First-principles data

[r2SCAN meta-GGA] Sc₃Ga₅O₁₂ [Pc]: enthalpy of formation = -2.7 eV atom⁻¹